Relaxed structures from a DFT study of the reaction W-O + H2O → W-OH + H-O of one molecule with one W-O bond in amorphous WO3

They can include metastable forms, forms that only their symmetry keeps from distorting, and reference structures, such as a clean host or a free molecule. Many lattices were held, and may come from another functional. Learned potentials proposed many of the starting structures, and made any amorphous part.

A cell of the film after the gas was taken out (81 O and 27 W atoms), relaxed in r2SCAN+rVV10:
108
Lattice="11.4241 1.3302 -2.0647 1.1292 13.9252 0.4156 -1.9872 0.5118 13.5165" pbc="T T T"
O 11.563 9.267 -1.172
O 6.899 12.135 -0.571
O 8.906 2.575 -0.384
O 5.229 6.079 0.034
O 4.279 9.672 -0.011
O 9.608 11.403 -0.021
O 8.657 14.024 0.055
O 7.013 8.888 0.174
W 7.569 1.801 0.316
O 1.592 10.405 0.256
W 1.735 8.465 0.728
O 4.659 12.517 0.776
O 2.795 6.946 1.004
W 5.617 9.218 1.089
O 6.557 3.116 1.242
W 4.394 6.045 1.516
O 3.936 4.298 1.606
O 8.276 1.368 2.016
O 4.492 1.881 2.119
O 5.165 7.787 2.137
O 6.002 10.663 2.157
O 6.739 13.361 2.222
O 2.185 9.245 2.4
W 5.317 12.455 2.492
O 0.96 11.756 2.719
O 1.697 2.354 2.819
W 5.486 3.44 2.764
O 5.771 5.251 2.824
O 4.233 13.8 3.248
O 9.967 9.668 3.284
O 3.672 11.3 3.333
W 3.132 1.677 3.412
O 3.25 6.274 3.52
W 2.002 10.729 3.575
O 6.809 2.619 3.758
W 8.334 1.317 3.886
O 10.423 6.209 4.026
O 4.18 3.166 4.131
O 10.707 13.892 4.285
O 9.509 2.518 4.442
O 6.021 12.041 4.412
O 0.633 6.707 4.629
O 1.058 9.418 4.649
O 8.147 13.748 4.552
W 2.446 5.97 5.031
O 1.525 4.36 5.145
O 2.894 1.153 5.221
O 8.559 11.155 5.307
O 1.831 11.656 5.388
W 7.205 12.562 5.616
W 0.2 8.161 5.656
O 7.923 1.346 5.918
O 3.866 5.213 6.035
O 2.483 7.397 6.186
W 10.138 11.568 6.177
O 0.551 2.21 6.271
O 6.351 14.118 6.281
W 0.346 4.044 6.698
W 3.908 1.12 6.821
O 0.094 10.076 6.962
W 1.128 11.907 7.036
O 8.902 12.868 7.002
O 6.534 11.647 7.127
O 3.27 2.89 7.227
O 1.434 13.662 7.341
O 0.279 7.514 7.443
O 10.403 10.39 7.363
O 1.503 5.139 7.657
W 9.919 14.452 7.651
W 3.985 4.569 7.788
W -0.093 1.398 7.915
O 5.67 4.427 7.913
O 5.326 1.601 7.996
O 2.364 11.259 8.112
O 4.298 13.812 8.142
O -0.544 3.197 8.215
W 1.878 7.122 8.423
O 3.591 6.274 8.476
O 2.564 8.789 8.74
O -0.183 11.82 8.693
O 1.311 1.372 8.866
O 4.87 10.605 9.037
W 6.551 11.392 9.05
O 7.763 10.211 9.094
O 10.403 12.94 9.06
O 7.287 13.142 9.057
O 9.077 15.133 9.053
O 3.637 3.876 9.65
O -0.052 14.269 9.553
O 1.227 6.716 9.931
W 3.189 10.233 9.927
W 7.208 14.782 9.989
O 6.337 2.674 10.265
O 1.442 10.373 10.63
O 3.429 11.944 10.841
O 5.698 14.51 10.825
W 4.939 3.686 10.903
O 6.448 11.77 10.955
O 3.838 9.174 11.074
O 5.52 5.226 11.309
O 8.076 13.844 11.426
O 3.101 14.585 11.922
W 0.302 10.904 12.057
O 1.306 12.44 12.224
O 4.3 2.847 12.378
O 0.048 9.017 12.365
W 6.746 12.902 12.438
W 3.147 12.966 12.39

A cell of the film after the reaction (2 H, 82 O and 27 W atoms), relaxed in r2SCAN+rVV10:
111
Lattice="13.3709 -1.4436 -0.6375 -1.4466 11.2492 -0.8458 -0.6031 -0.8131 14.2125" pbc="T T T"
O 10.571 9.091 -0.694
O 1.726 6.625 -0.617
W 5.07 8.236 -0.625
O 6.493 1.737 -0.508
O 10.951 0.478 -0.37
O 6.726 4.467 -0.427
O 12.333 4.34 -0.322
O -0.203 8.276 -0.223
W 1.533 8.728 -0.008
O 5.859 6.921 0.083
O 3.413 8.349 0.215
O 5.882 9.675 0.237
W 7.11 0.269 0.528
O 1.471 10.464 0.55
O 1.912 1.844 0.613
O 4.466 2.696 0.688
W 3.655 1.09 1.208
O 5.354 0.396 1.431
O 8.036 1.035 1.718
O 1.474 8.15 1.934
H -0.017 0.807 2.478
O 6.225 7.404 2.8
O 3.129 1.508 2.866
H -0.787 10.643 3.035
O 0.541 0.727 3.269
O -0.483 9.736 3.432
O 2.281 10.438 3.441
W 1.215 9.109 3.456
O 0.605 3.499 3.784
W 1.606 2.142 4.045
O 3.225 3.417 4.435
W 6.17 7.078 4.463
O 4.462 5.98 4.583
O 6.925 5.368 4.687
O 1.547 8.157 4.945
O 7.725 7.859 5.127
O 5.094 8.55 5.214
W 3.665 4.679 5.576
O 2.069 5.72 5.622
O 1.511 1.664 5.684
O 7.989 3.163 6.046
O -0.451 6.728 6.142
O 5.288 4.125 6.294
W 7.185 4.595 6.439
O 8.54 5.883 6.635
W 1.154 7.055 6.571
O 5.949 6.724 6.797
W 8.136 7.74 7.037
W 4.928 8.305 7.05
O 3.275 7.646 7.068
O 2.871 4.112 7.231
O 9.658 8.474 7.197
O 6.865 9.023 7.326
O 0.842 8.782 7.413
O 4.595 10.013 7.764
O 1.267 5.977 8.133
O 11.875 4.263 8.332
O 8.261 0.621 8.39
O 7.207 4.53 8.369
O 0.607 3.329 8.658
W 0.062 9.877 8.675
W 1.956 4.342 8.829
O 7.822 7.035 8.851
O 0.273 -0.322 9.034
O 5.127 7.797 9.048
O -1.104 8.41 9.208
O 2.887 0.065 9.268
O 5.446 1.166 9.268
O 3.206 2.888 9.442
W 11.515 5.515 9.421
W 7.153 0.057 9.538
O 9.719 5.436 9.536
O 3.475 5.637 9.507
W 7.65 5.534 9.912
W 3.869 1.358 10.131
O 5.896 5.656 10.424
W 4.405 6.878 10.367
O 2.954 8.219 10.437
O 0.644 9.894 10.429
O 8.039 -0.987 10.684
O 1.559 4.669 10.805
O 7.39 1.456 10.877
O 8.013 3.967 10.889
O 11.114 7.259 11.069
O 8.832 8.988 11.13
O 4.522 -0.249 11.266
W 2.337 9.67 11.388
O 9.82 0.78 11.482
O 2.454 1.413 11.517
O 10.457 3.33 11.52
O 8.106 6.543 11.484
O 4.868 2.354 11.583
W 8.786 2.426 11.632
O -0.987 6.354 11.594
O 5.266 7.675 11.906
W 9.661 7.462 12.034
O 3.352 6.152 12.169
O -0.097 0.539 12.416
W 9.42 -0.727 12.472
W 2.065 4.75 12.54
O 1.217 8.388 12.49
W 11.368 4.593 12.618
O 3.626 9.52 12.634
O 0.984 3.126 12.945
W 1.317 1.299 12.969
O 9.963 5.643 12.998
O 8.431 2.434 13.289
O 3.438 3.816 13.302
O 7.797 -0.879 13.356
W 4.934 2.521 13.395
O 2.865 -0.165 13.463

A cell of the film with the gas or its products, at a minimum along the reaction's path (2 H, 82 O and 27 W atoms), relaxed in r2SCAN+rVV10:
111
Lattice="13.3709 -1.4436 -0.6375 -1.4466 11.2492 -0.8458 -0.6031 -0.8131 14.2125" pbc="T T T"
O 10.478 8.987 -0.842
W 5.027 8.229 -0.724
O 6.418 4.441 -0.525
O 10.719 0.322 -0.367
O 12.232 4.31 -0.384
O -0.277 8.216 -0.383
W 1.447 8.681 -0.152
O 5.738 6.887 0.017
O 3.36 8.384 0.119
O 5.968 9.602 0.095
O 1.828 1.825 0.177
O 1.34 10.427 0.384
W 7.024 0.246 0.632
O 4.283 2.713 0.657
W 3.455 1.067 0.996
O 5.176 0.424 1.299
O 8.221 1.239 1.301
O 1.32 8.202 1.855
O 2.919 1.379 2.704
O 6.077 7.455 2.665
O 6.904 -0.101 2.885
O 3.421 9.69 3.023
H 6.237 -0.744 3.227
H 7.769 -0.307 3.273
W 1.803 9.178 3.291
O 0.791 10.68 3.462
W 6.079 7.053 4.316
O 3.139 3.291 4.362
O 4.371 5.923 4.429
O 6.837 5.34 4.48
W 2.553 1.358 4.673
O 1.689 8.219 4.797
O 7.641 7.828 4.948
O 5.022 8.526 5.093
O 1.045 1.752 5.363
W 3.609 4.623 5.449
O 2.029 5.706 5.473
O 7.942 3.115 5.779
O 3.683 1.118 5.942
O -0.43 6.798 5.885
O 5.237 4.078 6.112
W 7.154 4.544 6.218
O 8.501 5.835 6.397
W 1.157 7.08 6.408
O 5.9 6.683 6.621
W 8.091 7.681 6.862
W 4.901 8.28 6.932
O 3.247 7.612 6.962
O 9.617 8.412 6.972
O 2.846 4.127 7.126
O 6.832 8.98 7.162
O 0.806 8.783 7.267
O 4.539 9.984 7.645
O 1.201 5.992 7.962
O 7.171 4.459 8.122
O 11.86 4.112 8.219
O 8.156 0.643 8.391
O 0.522 3.356 8.475
W -0.004 9.776 8.613
W 1.866 4.364 8.705
O 7.809 6.952 8.654
O 5.144 7.757 8.903
O 0.18 -0.402 9.093
O 5.291 1.181 9.126
O -1.121 8.26 9.07
O 2.773 0.014 9.174
O 9.683 5.317 9.34
W 11.472 5.377 9.283
O 3.028 2.84 9.364
O 3.432 5.607 9.38
W 7.013 0.046 9.491
W 7.591 5.438 9.709
W 3.743 1.315 10.007
O 5.853 5.567 10.195
W 4.369 6.864 10.211
O 2.975 8.154 10.342
O 0.631 9.764 10.328
O 7.89 -1.05 10.579
O 7.935 3.822 10.599
O 1.446 4.747 10.627
O 7.178 1.384 10.883
O 11.006 7.208 10.905
O 4.457 -0.303 11.116
O 8.602 8.881 11.07
O 8.059 6.374 11.289
W 2.341 9.649 11.334
O 2.135 1.328 11.444
O 9.613 0.714 11.518
O 4.615 2.225 11.512
O 10.325 3.241 11.462
O -1.084 6.245 11.495
W 8.626 2.371 11.559
O 5.251 7.511 11.789
W 9.555 7.395 11.877
O 3.274 6.09 12.083
O -0.584 0.763 12.164
W 1.954 4.808 12.38
O 1.193 8.308 12.357
W 9.197 -0.829 12.459
W 11.258 4.514 12.516
O 3.671 9.394 12.536
W 0.833 1.574 12.657
O 0.499 3.352 12.653
O 9.874 5.587 12.88
O 3.085 3.608 13.106
O 8.216 2.575 13.188
O 7.552 -0.921 13.254
W 4.737 2.379 13.337
O 3.053 -0.345 13.39
O 1.086 5.807 13.566
O 5.74 0.869 13.682

A cell of the film with the gas or its products, at a minimum along the reaction's path (2 H, 82 O and 27 W atoms), relaxed in r2SCAN+rVV10:
111
Lattice="13.3709 -1.4436 -0.6375 -1.4466 11.2492 -0.8458 -0.6031 -0.8131 14.2125" pbc="T T T"
O 10.572 9.073 -0.885
O 6.492 4.538 -0.651
W 5.036 8.283 -0.696
O 10.938 0.444 -0.492
O 12.284 4.387 -0.363
O -0.255 8.298 -0.395
W 1.466 8.765 -0.168
O 5.744 6.954 0.073
O 3.358 8.415 0.103
O 1.944 1.889 0.17
O 5.854 9.705 0.182
O 1.383 10.509 0.347
W 7.029 0.286 0.437
O 4.421 2.754 0.634
W 3.557 1.139 1.014
O 5.281 0.424 1.292
O 7.941 1.065 1.63
O 1.354 8.284 1.828
O 3.05 1.433 2.683
O 6.285 7.403 2.688
O 3.574 9.625 2.979
W 1.946 9.18 3.283
H 5.323 0.28 4.091
W 6.231 7.061 4.346
O 2.5 -0.52 4.409
O 3.276 3.32 4.418
O 4.965 1.076 4.53
O 4.519 5.937 4.451
O 6.984 5.349 4.553
W 2.62 1.426 4.745
O 0.96 1.792 4.716
O 1.832 8.201 4.779
O 7.781 7.84 5.009
O 5.152 8.524 5.11
H 5.439 1.173 5.369
W 3.742 4.66 5.484
O 2.144 5.717 5.467
O -0.325 6.8 5.83
O 8.052 3.123 5.888
O 5.364 4.085 6.159
W 7.272 4.568 6.298
O 3.038 1.402 6.417
W 1.253 7.092 6.373
O 8.615 5.859 6.494
O 6.004 6.693 6.673
W 8.189 7.714 6.923
W 4.999 8.285 6.948
O 3.344 7.622 6.962
O 9.708 8.45 7.082
O 2.979 4.217 7.167
O 0.878 8.804 7.222
O 6.919 9.005 7.201
O 4.612 10.006 7.626
O 1.274 6.037 7.95
O 11.892 4.155 8.232
O 7.254 4.486 8.207
O 8.211 0.652 8.35
O 0.604 3.403 8.415
W 0.049 9.789 8.554
W 1.935 4.414 8.703
O 7.864 6.999 8.713
O 5.209 7.798 8.934
O 0.255 -0.383 8.985
O -1.07 8.298 9.04
O 2.83 0.038 9.137
O 5.353 1.212 9.079
W 11.524 5.427 9.295
O 3.077 2.876 9.354
O 9.739 5.358 9.403
O 3.498 5.644 9.412
W 7.073 0.077 9.466
W 7.63 5.501 9.777
W 3.796 1.338 9.957
O 5.9 5.615 10.249
W 4.401 6.926 10.239
O 3.007 8.184 10.331
O 0.681 9.807 10.281
O 7.946 -0.999 10.579
O 1.477 4.799 10.615
O 7.981 3.922 10.742
O 7.258 1.447 10.83
O 11.106 7.246 10.881
O 8.744 8.957 10.992
O 4.513 -0.266 11.068
O 8.101 6.493 11.33
W 2.358 9.718 11.306
O 9.711 0.766 11.39
O 2.204 1.364 11.411
O 4.669 2.28 11.46
O 10.392 3.276 11.48
O -1.02 6.282 11.496
W 8.693 2.408 11.558
O 5.289 7.544 11.833
W 9.652 7.453 11.851
O 3.306 6.125 12.099
O -0.484 0.759 12.177
O 1.227 8.367 12.333
W 9.365 -0.752 12.382
W 1.976 4.854 12.369
W 11.316 4.565 12.517
O 3.732 9.429 12.473
W 0.923 1.602 12.646
O 0.551 3.374 12.63
O 9.931 5.648 12.853
O 3.12 3.644 13.101
O 8.312 2.479 13.207
O 7.751 -0.848 13.275
W 4.785 2.482 13.269
O 3.142 -0.284 13.355
O 1.085 5.854 13.529
O 5.829 0.962 13.588

A cell of the film with the gas or its products, at a minimum along the reaction's path (2 H, 82 O and 27 W atoms), relaxed in r2SCAN+rVV10:
111
Lattice="13.3709 -1.4436 -0.6375 -1.4466 11.2492 -0.8458 -0.6031 -0.8131 14.2125" pbc="T T T"
O 6.391 4.569 -0.726
O 10.436 9.039 -0.742
W 4.941 7.977 -0.611
O 8.315 0.101 -0.377
O -0.307 8.376 -0.37
O 10.944 0.422 -0.288
O 12.274 4.452 -0.271
W 1.415 8.841 -0.139
O 5.005 6.414 0.044
O 1.758 1.939 0.059
O 3.336 8.542 0.129
O 6.293 8.753 0.271
O 1.3 10.586 0.371
O 4.166 2.924 0.583
W 6.943 0.804 0.72
H 6.21 9.609 0.868
W 3.374 1.257 0.963
O 5.096 0.743 1.407
O 7.653 2.112 1.514
O 1.369 8.361 1.859
O 7.156 -0.45 2.189
O 2.763 1.574 2.645
O 6.181 7.586 2.75
H 6.447 -0.68 2.829
O 3.544 9.835 2.947
W 1.934 9.33 3.276
O 2.367 -0.423 4.291
O 3.254 3.428 4.319
W 6.171 7.204 4.405
O 6.958 5.499 4.545
O 4.491 6.06 4.46
W 2.661 1.51 4.65
O 1.846 8.386 4.8
O 7.727 7.979 5.076
O 5.103 8.651 5.213
W 3.712 4.738 5.443
O 2.141 5.831 5.421
O 1.218 1.878 5.475
O -0.324 6.913 5.702
O 3.892 1.247 5.818
O 8.063 3.249 5.793
O 5.337 4.18 6.109
W 7.249 4.655 6.256
W 1.225 7.192 6.332
O 8.579 5.956 6.502
O 5.964 6.771 6.694
O 3.296 7.688 7.009
W 8.142 7.792 6.98
W 4.952 8.353 7.047
O 2.917 4.229 7.087
O 9.661 8.526 7.158
O 0.808 8.813 7.284
O 6.868 9.063 7.328
O 1.191 6.046 7.859
O 4.553 10.013 7.854
O 7.241 4.509 8.162
O 0.521 3.4 8.267
O 11.866 4.118 8.284
W 1.823 4.429 8.609
W 0.044 9.783 8.69
O 8.179 0.573 8.815
O 7.819 7.011 8.756
O 5.179 7.756 8.987
O 2.833 0.016 9.134
O -1.081 8.276 9.148
O 5.317 1.264 9.18
O 0.247 -0.346 9.255
O 2.969 2.86 9.273
W 11.481 5.397 9.332
O 9.699 5.358 9.409
O 3.392 5.651 9.364
W 6.905 0.063 9.805
W 7.584 5.48 9.76
W 3.705 1.369 9.957
O 5.834 5.542 10.197
W 4.342 6.85 10.258
O 0.757 9.818 10.345
O 3.074 8.264 10.408
O 1.293 4.802 10.488
O 7.963 3.874 10.681
O 7.65 -0.996 11.043
O 10.94 7.308 10.985
O 7.098 1.492 11.131
O 4.534 -0.195 11.154
O 8.489 8.958 11.243
O 2.073 1.372 11.374
O 4.511 2.378 11.438
O 8.027 6.416 11.355
W 2.495 9.747 11.434
O 10.34 3.275 11.6
O -1.088 6.302 11.562
O 9.547 0.755 11.674
W 8.595 2.455 11.696
O 5.192 7.299 11.91
O 3.069 6.138 11.952
W 9.507 7.437 11.982
O -0.652 0.787 12.083
W 1.743 4.905 12.271
O 1.246 8.446 12.378
W 0.738 1.657 12.546
O 0.326 3.428 12.521
W 11.259 4.591 12.595
O 3.799 9.509 12.649
W 9.218 -0.732 12.7
O 2.889 3.694 12.967
O 9.859 5.647 12.956
W 4.578 2.608 13.235
O 8.236 2.722 13.329
O 3.102 -0.236 13.416
O 0.982 5.928 13.513
O 5.567 1.044 13.558

A cell of the film after the reaction (2 H, 82 O and 27 W atoms), relaxed in r2SCAN+rVV10:
111
Lattice="13.3709 -1.4436 -0.6375 -1.4466 11.2492 -0.8458 -0.6031 -0.8131 14.2125" pbc="T T T"
O 10.479 9.212 -0.803
O 11.018 0.597 -0.482
W 4.707 7.448 -0.497
O -0.326 8.499 -0.348
O 12.236 4.596 -0.228
W 1.396 8.902 -0.132
O 3.408 8.574 0.021
O 1.827 1.979 0.134
O 6.238 8.025 0.394
O 1.362 10.611 0.415
O 4.341 6.074 0.458
W 7.028 0.715 0.598
O 4.251 2.972 0.641
H 6.228 9.527 0.554
W 3.499 1.325 0.986
O 5.209 0.695 1.323
H 6.337 7.729 1.379
O 7.574 -0.733 1.547
O 7.712 1.921 1.568
O 1.439 8.315 1.803
O 2.929 1.576 2.685
O 6.23 7.528 2.795
O 3.576 9.684 3.042
W 1.943 9.266 3.274
O 2.444 -0.437 4.288
O 3.263 3.422 4.371
O 4.48 6.064 4.498
W 6.157 7.204 4.487
O 6.946 5.518 4.629
W 2.699 1.484 4.681
O 1.769 8.327 4.796
O 7.701 8.005 5.12
O 5.073 8.626 5.262
O 1.206 1.833 5.423
W 3.691 4.747 5.482
O 2.115 5.816 5.455
O -0.382 6.85 5.74
O 3.863 1.258 5.922
O 8.046 3.283 5.912
O 5.314 4.212 6.182
W 1.163 7.183 6.348
W 7.225 4.688 6.362
O 8.557 6.003 6.576
O 5.954 6.787 6.73
O 3.254 7.685 7.039
W 8.115 7.843 7.03
O 2.885 4.234 7.124
W 4.899 8.356 7.113
O 9.62 8.606 7.201
O 0.744 8.809 7.267
O 6.82 9.094 7.354
O 1.172 6.068 7.894
O 0.471 3.457 8.336
O 7.211 4.574 8.251
O 11.804 4.139 8.354
O 8.105 0.721 8.519
O 5.948 -1.195 8.641
W 1.81 4.452 8.639
W -0.009 9.81 8.676
O 7.786 7.099 8.809
O 2.77 0.026 9.071
O 5.246 1.299 9.107
O 5.093 7.791 9.062
O -1.133 8.293 9.129
O 0.184 -0.322 9.274
O 2.895 2.877 9.294
W 11.435 5.449 9.37
O 9.649 5.42 9.455
O 3.344 5.649 9.463
W 6.943 0.163 9.616
W 7.561 5.587 9.836
W 3.655 1.362 9.917
O 5.814 5.613 10.267
O 0.704 9.841 10.321
W 4.291 6.862 10.365
O 1.218 4.866 10.543
O 2.979 8.208 10.518
O 7.812 -0.898 10.747
O 7.903 3.987 10.764
O 7.11 1.55 10.968
O 10.954 7.334 10.966
O 4.45 -0.182 11.073
O 8.562 9.045 11.116
O 1.985 1.332 11.328
O 9.616 0.914 11.447
O 4.42 2.372 11.41
O 8.006 6.54 11.409
W 2.472 9.807 11.423
O -1.129 6.368 11.604
W 8.556 2.52 11.663
O 10.265 3.417 11.666
W 9.521 7.573 11.95
O 3.161 5.803 12.098
O 5.02 7.259 12.066
O -0.592 0.669 12.242
W 1.569 4.759 12.311
O 1.235 8.517 12.393
W 9.318 -0.581 12.488
O 0.175 3.376 12.532
O 3.864 9.771 12.511
W 0.769 1.621 12.611
W 11.204 4.718 12.631
O 2.656 3.423 12.967
O 9.831 5.803 13.008
W 4.561 2.672 13.191
O 8.147 2.666 13.3
O 5.558 4.055 13.263
O 7.763 -0.451 13.436
O 3.09 -0.171 13.408
O 5.669 1.272 13.538
O 0.927 5.949 13.464

A cell of the film after the gas was taken out (81 O and 27 W atoms), relaxed in r2SCAN+rVV10:
108
Lattice="13.3709 -1.4436 -0.6375 -1.4466 11.2492 -0.8458 -0.6031 -0.8131 14.2125" pbc="T T T"
O 10.466 9.036 -0.884
W 4.985 8.24 -0.704
O 6.453 4.488 -0.62
O 10.864 0.406 -0.517
O 12.21 4.339 -0.378
O -0.312 8.253 -0.381
W 1.413 8.705 -0.143
O 5.712 6.912 0.045
O 3.315 8.366 0.11
O 1.91 1.855 0.231
O 5.82 9.662 0.16
W 7.011 0.239 0.406
O 1.345 10.449 0.391
O 4.386 2.697 0.649
W 3.545 1.064 1.022
O 5.257 0.375 1.286
O 7.945 1.028 1.573
O 1.297 8.206 1.836
O 3.046 1.365 2.735
O 6.149 7.349 2.669
O 3.39 9.675 3.038
W 1.784 9.173 3.29
O 0.78 10.689 3.475
W 6.109 7.016 4.329
O 3.172 3.275 4.379
O 4.402 5.889 4.445
O 6.864 5.302 4.538
W 2.541 1.351 4.689
O 1.682 8.202 4.8
O 7.667 7.792 4.977
O 5.039 8.481 5.093
O 0.998 1.787 5.264
W 3.627 4.605 5.471
O 2.044 5.69 5.475
O 7.958 3.095 5.867
O -0.428 6.77 5.872
O 3.571 1.138 6.044
O 5.244 4.063 6.165
W 7.163 4.526 6.28
W 1.159 7.068 6.385
O 8.507 5.818 6.466
O 5.904 6.663 6.662
W 8.091 7.674 6.888
W 4.902 8.259 6.929
O 3.246 7.598 6.964
O 9.615 8.406 7.027
O 2.835 4.117 7.137
O 6.828 8.969 7.174
O 0.793 8.768 7.259
O 4.534 9.972 7.629
O 1.196 5.99 7.959
O 11.82 4.128 8.232
O 7.171 4.451 8.196
O 8.138 0.631 8.317
O 0.503 3.362 8.48
W -0.028 9.771 8.582
W 1.848 4.37 8.704
O 7.783 6.963 8.688
O 5.12 7.763 8.925
O 0.167 -0.413 9.014
O 5.282 1.168 9.109
O -1.146 8.27 9.062
O 2.749 0.015 9.16
W 11.451 5.395 9.301
W 7.015 0.044 9.44
O 3.009 2.836 9.36
O 9.661 5.333 9.394
O 3.418 5.601 9.396
W 7.566 5.465 9.753
W 3.73 1.309 9.986
O 5.83 5.58 10.236
W 4.34 6.87 10.227
O 2.929 8.143 10.335
O 0.598 9.781 10.311
O 7.911 -1.028 10.543
O 1.423 4.746 10.637
O 7.913 3.889 10.726
O 7.207 1.406 10.816
O 11.041 7.198 10.898
O 8.702 8.924 10.96
O 4.425 -0.299 11.1
O 8.027 6.462 11.314
W 2.293 9.651 11.308
O 9.668 0.741 11.365
O 2.166 1.335 11.458
O 4.623 2.26 11.472
W 8.636 2.377 11.537
O 10.329 3.258 11.458
O -1.081 6.252 11.496
W 9.574 7.413 11.847
O 5.218 7.518 11.815
O 3.252 6.082 12.097
O -0.516 0.71 12.236
W 9.315 -0.787 12.339
W 1.926 4.808 12.384
O 1.165 8.328 12.359
W 11.249 4.535 12.514
O 3.669 9.392 12.474
W 0.889 1.557 12.704
O 0.508 3.327 12.675
O 9.859 5.61 12.856
O 3.08 3.612 13.128
O 7.694 -0.903 13.224
O 8.26 2.442 13.188
W 4.739 2.444 13.285
O 3.072 -0.344 13.398
O 1.033 5.815 13.539
O 5.777 0.913 13.576
